DFT results

SrMg4Ge3 [P4/mmm, no. 123]
functional: r²SCAN
calculated band gap: 0.0 eV

Pd2Se3 [R-3m, no. 166], (0001) surface
functional: r2SCAN+rVV10
work function: 5.5 eV

R-Nb2O5
functional: G₀W₀@r2SCAN, before the exciton
calculated band gap by G0W0, before the exciton: 4.26 eV

Y3CuSnSe7 [P6_3, no. 173]
functional: r²SCAN
density: 5.67 g/cm³
energy above competing phases: 33 meV/atom
cohesive energy: 4.59 eV/atom
experiment: density = 5.8564 g/cm³ (hexagonal, calculated from X-ray cell)

VFeP [Pnma, no. 62]
functional: PBEsol+DMFT at 600 K with a fixed double counting, paramagnetic
paramagnet's gap by DMFT: 0.0 eV
mass enhancement by DMFT: 1.37
electronic heat capacity coefficient γ by DMFT, per formula unit: 3.9 mJ/(mol K²)
instantaneous local moment by DMFT: 1.875 μB
lasting local moment by DMFT: 0.28 μB

Cu4GaSn [P-6m2, no. 187]
functional: r²SCAN
volume: 14 Å³/atom

ordered Zr0.5Ti0.5Cr2 [P-3m1, no. 164]
functional: r²SCAN
largest atomic moment: 1.87 μB
magnetisation: 0.00 T
size of the spin polarisation at Fermi level: 0.00 %
lead of parallel spins over the best other order: -12 meV per magnetic atom

Ga2Si2O7 [P-1, no. 2]
functional: HSE06
calculated least direct gap: 6.02 eV

HfZr2Se6 [P-3m1, no. 164]
functional: r²SCAN
volume: 27 Å³/atom

LaCuO3 [R-3c, no. 167]
functional: r2SCAN+U
net magnetic moment: 0.0 μB/atom

HgAu2SiS4 [I-42m, no. 121]
functional: r²SCAN
net magnetic moment: 0.0 μB/atom

NaMgF3 [Pm-3m]
functional: r2SCAN+rVV10
net magnetic moment: 0.0 μB/atom

rhombohedral BaTiO3 [R3m]
functional: derived from r2SCAN and from AFQMC on cohesion (with the RPA's size correction)
cohesive energy by AFQMC per volume: 0.4884 eV/Å³

MnFeO(PO4) [Pnma, no. 62]
functional: r²SCAN
largest altermagnetic splitting: 0.03 eV
mean altermagnetic splitting: 0.005 eV
lead of the best altermagnetic order over the best other: 4.9 meV per magnetic atom

Sb8S3 [R-3m, no. 166]
functional: r2SCAN+rVV10
formation energy: -0.1 eV/atom

CaV3O6 [P2_1/c, no. 14]
functional: r2SCAN+U
density: 4.44 g/cm³
energy above competing phases: 5 meV/atom

In2GeTe [I-42d], (110) surface
functional: r²SCAN
ionization energy: 4.8 eV

ordered Hf0.5Ti0.5Ru [P4/mmm, no. 123]
functional: r²SCAN
volume: 16 Å³/atom

Ta2CoB2 [Immm]
functional: r²SCAN
remark: with spin-orbit coupling
energy above competing phases: 31 meV/atom

Ca3Bi2Te6 [R-3m, no. 166]
functional: r2SCAN+U
net magnetic moment: 0.0 μB/atom

Sm2Fe17N3 [R-3m, no. 166]
functional: r²SCAN
shear modulus: 86.7 GPa
Young's modulus: 219 GPa

Mn2Rh [I4/mmm, no. 139], (103) surface
functional: r²SCAN
surface energy: 2.0 J/m2

SrRuO4 [I41/a], (001) surface
functional: r²SCAN
ionization energy: 5.4 eV

Li2NiGe2 [P4/mbm]
functional: r²SCAN
formation energy: -0.3 eV/atom